Computed values

compound & space group & system & method & remark & result \\
\hline
IrCoNiSi6 & I4mm & (100) facet, 5.7 Å film & PBE & - & DOS near EF (about ±0.2 eV) 0.377 states/eV per atom \\
LaTiTaO6 & P312 & (11-20) facet, 10.5 Å film & PBE & - & valence band maximum below the vacuum level 6.7 eV \\
Cd3HgZnTe5 & R3m & - & Stillinger-Weber (force field) & - & softest optical mode frequency at q = 0 (negative if unstable) 25.94 cm⁻¹ \\
alpha-zirconium & P6_3/mmc & - & PBE & - & ρλ along the c-axis 10.60 10⁻¹⁶ Ω m² \\
trirutile lithium hexafluorotitanate & - & (001) facet, 13.4 Å film & LDA & - & valence band maximum below the vacuum level 8.3 eV \\
magnesium telluride & - & (110) slab, about 12 Å thick, with S for the outermost Te & PBEsol & - & average nearest-neighbor distance ⟨dNN⟩ 2.676 Å; separation of the outermost nuclei along the surface normal 10.17 Å; nearest-neighbour distance from a substitution site to the rest of the slab 2.489 Å \\
Ti5SnN6 & C2/m & Pb dopant on a Ti site (site 1 of 3), 1 in 10 & PBE & - & lattice parameter along the a axis 17.25 Å; cell parameter along the b axis 3.047 Å; lattice constant c 5.486 Å; average distance from the dopant site to its 6 nearest neighbors 2.672 Å; atomic volume change ΔΩ/Ω0 14.22 % \\
SrCu2O3 & Pmmn & (100) facet, 9.9 Å film & PBE & - & DOS near EF (about ±0.2 eV) 0.630 states/eV per atom \\
galena (lead monosulfide) & Fm-3m & neutral S self-interstitial, 32-atom cell & PBE & - & largest displacement of a host atom 0.987 Å \\
Mn2Co2N & Cmmm & C substituting for N, 1 in 5 & HSE03 & - & M_tot per cell 47.32 μ_B; maximum site-projected spin moment 2.903 μ_B \\
GeSiO4 & C2221 & - & LDA & - & formation energy from the elements -2.4 eV/atom \\
LiSc & P4/nmm & (100) surface, 8.0 Å film & r2SCAN & doubtful: it includes the strain energy of another functional's geometry & surface formation energy 0.9 J/m² \\
ordered Bi2Se1.5Te1.5 & P2/m & ultrathin sheet, 2 layers & PBE+D3(BJ) & - & valence band maximum below the vacuum level 5.2 eV \\
Si2C & Imm2 & neutral Si vacancy (next to 2 C), 30-atom cell & PBE & - & DOS near EF (about ±0.4 eV) 0.038 states/eV per atom \\
Cd2Sn3O8 & C2/m & neutral antisite Sn on the Cd sublattice, 26-atom cell & PBE0@PBE & - & theoretical maximum gap around the Fermi energy 2.038 eV; theoretical electronic gap between occupied and empty levels 2.038 eV \\
BaAgBi & P63/mmc & (11-20) surface, 9.8 Å film & SevenNet-l3i5+D3(BJ) (machine-learned potential) & - & surface formation energy 0.7 J/m² \\